First-principles data

compound; system; method; remark; result
Ru(0001) slab with an ordered (2×2) overlayer of O adatoms in threefold hcp positions (¼ monolayer); "surface Ru atom (bonded to O and 9 Ru, and to Cl of the adsorbate; 1.1 Å below the adsorbate-free surface's top heavy atom; one of 2 alike) beside intact adsorbed MoCl5, coverage 0.99 × 10¹⁴ cm⁻²"; r2SCAN+rVV10; at best metastable, as a reacted form is lower; "ruthenium–oxygen bond length 2.03 angstrom; minimum Ru–Ru bond length 2.58 angstrom; Ru-Ru bond length (max) 2.85 angstrom; Ru–Cl bond length to the adsorbate 2.44 angstrom"
the gas-phase reaction Zn(acac)2(SMe2) → Zn(acac)2 + Me2S; acac: acetylacetonato; ωB97M-V//PBE0-D3(BJ); not checked against measurements; "BDE_298 25.8 kJ/mol; reaction free energy at 298 K and 1 bar -17 kJ/mol; reaction free energy at 500 K and 1 bar -48 kJ/mol; reaction free energy at 700 K and 1 bar -78 kJ/mol"
interstitial H in amorphous In-Ga-Zn oxide (In:Ga:Zn = 1:4:1); 174-atom sample no. 1; DD-PBE0; "a learned potential made the glass; the activation energy is too high, to judge by measurements"; long-range migration enthalpy Em from the ground-state site, q = +1 1.37 eV
gas-phase dissociative electron attachment e⁻ + FeCpMe(CO) → FeMe(CO) + Cp⁻; -; B2GP-PLYP-D3(BJ)//ωB97X-D3(BJ); "not checked against measurements; spin-contaminated"; thermodynamic threshold energy at 0 K 1.12 eV
InP; beryllium on the indium site; DFT-HSE06; not checked against measurements; "highest stable defect charge state 0.00 e; lowest stable defect charge state -1 e"
Si2Cl6 adsorbed on Cl-terminated Ge(100)-(2×1) with one Cl per dimer atom; non-dissociative adsorption, θ = 0.78 nm⁻²; r2SCAN+rVV10; -; "deformation energy of the surface 0.01 eV; E(adsorbate in adsorbed geometry) − E(relaxed free adsorbate) 0.08 eV; interaction energy of adsorbate and substrate frozen in their adsorbed geometries -0.47 eV; E_ads,nl (nonlocal dispersion part of the adsorption energy) -0.35 eV"
O vacancy near an interface of the HfO2/SiO2/Si(110) stack; 4.8 Å deep in amorphous HfO2 from its first interface with SiO2, interface 2, site bonded to 3 Hf; DFT-r2SCAN; "one site in one model; one charge is only metastable; not converged with the cell's size; a lower structure may be missing; the same calculation in HSE06 missed its lab check"; ε(+2/+1) − E_VBM, Si 0.88 eV
amorphous SiO2 with 4.1 OH per nm²; "Hf atom (in a molecule with no bond to the surface; bonded to 12 C) of intact adsorbed HfCp2Me2, coverage 0.69 per nm²"; HSE06 ΔSCF on r2SCAN+rVV10 geometries; "its lab check passed, but had no case like this; one small patch, and a learned potential made the glass; the surface is metastable, as it has a lower form; its calibration, in a metal, may not carry over; less sure for a transition metal in a compound"; Hf 4f7/2 XPS peak position on a binding-energy scale zeroed at the adsorbate-free surface's vacuum level and calibrated with one measured line 20.60 eV
ionization of [Cr(OH)(H2O)5]²⁺ in water to H⁺ and the conjugate base [Cr(OH)2(H2O)4]⁺; -; LC-ωPBE-D3(BJ)/SMD//B3LYP-D4 with no outer waters and a literature proton hydration energy; "the same calculation in ωB97M-V/SMD missed its lab check; the method's mean absolute error on like measurements is 4.1 log units"; pK_a at 25 °C 2.6
polar orthorhombic ZrO2 (space group 29) with cation-site Y at 6.25% and compensating O vacancies on 1.56% of the O sublattice; (001) film, +1% biaxial strain, Zr30Y2O63 SQS cell, homogeneous polarization switching via the tetragonal phase; DFT-r2SCAN; "not checked against measurements; the tetragonal structure is no minimum here, so the path may pass by others"; "energy barrier for polarization reversal 33.6 meV per formula unit; energy offset of the reversed-polarization state from the starting state, without dopant migration 13.2 meV per formula unit; Ps = ΔP/2 along the c axis 42.6 μC cm⁻²"
SiHI2 + H2 abstraction channel of the gas-phase H + SiH2I2 reaction; -; PBE0-D3(BJ)//ωB97X-D3(BJ); -; ΔH_rxn at 298 K -70.9 kJ/mol
SiHF3/Mo(321); -; detailed balance with unit sticking on optB88-vdW//rev-vdW-DF2; "the same calculation in rev-vdW-DF2 missed its lab check on binding energies; some starts fell apart, so it may be short-lived"; "log10(kd/s⁻¹) for desorption at 200 °C 11.4; log10(kd/s⁻¹) for desorption at 300 °C 12.0; log10(kd/s⁻¹) for desorption at 400 °C 12.4"
aqueous-phase [Ta(O2)3(H2O)2]−; "distorted dodecahedral, singlet, ligand bound by 6 O; ligand, in any protonation state: peroxide"; B3LYP-D4/C-PCM with no outer waters; -; "d_min(Ta–O_ligand) 1.993 angstrom; longest bond length from Ta to the ligand's O 2.013 Å; shortest Ta–O(aqua) bond length 2.243 angstrom; longest Ta–OH2 bond length 2.334 angstrom"
amorphous WO3 surface bearing 4.1 OH groups per square nanometer, a model of the native oxide on W metal; "reaction [C4H12NSi]H* + Ru(EtCp)2 → [C4H12NSi]Ru(EtCp)* + EtCpH (Ru(EtCp)2 = bis(ethylcyclopentadienyl)ruthenium) at a full inhibitor layer of bis(dimethylamino)dimethylsilane (bound by SiMe2(NMe2)2 + 2 H* → SiC4H13N* + C2H7N; 2.0 per nm²), in-plane cell area 1.46 nm²"; HSE06-D3(BJ)//r2SCAN+rVV10; "not checked against measurements; a structure isn't fully relaxed; from a constrained structure, not a true saddle; one patch of a glass that a learned potential made"; "ETS relative to the separated reactants 4.24 eV; ETS − EIS, with the adsorbed state as initial state (IS) 5.12 eV"
Ti-site-substituted SrTiO3 in the perovskite structure (1 Hf per 4 f.u.); film orientation: (001), biaxial strain: +2%, SG: P1, axes: pseudocubic, a ≤ b; r2SCAN+rVV10; "not checked against measurements; for one orientation of the dopants"; "a-axis length 4.025 angstrom; b 4.025 angstrom; lattice constant c 3.893 angstrom; unit-cell volume per formula unit (V/Z) 63.06 Å3; avg. ∠M–X–M (X = anion linking MX₆ octahedra) 166.0 deg; maximum absolute deviation of the lattice angles α, β, γ from 90° 0.1 deg"
aqueous-phase Ge–H bond breaking by the HF2⁻ ion in Ge(GeH3)F2-H (a molecular model of germanium); 3 extra explicit H2O, [etchant] = 1 M, associative pathway; ωB97M-V/SMD//B3LYP-D4; "this method missed its lab check; ωB97M-V's barriers for Ge and SiGe are far above those from measured etch rates"; "activation free energy at 25 °C (largest rise from the reactants or any earlier minimum) 108.4 kJ/mol; log10 of the per-bond transition state theory rate in s⁻¹ at 25 °C in 1 M etchant -6.2; base-10 logarithm of the second-order rate constant per bond in L/(mol·s) from the Eyring equation at 25 °C and infinite dilution -6.2"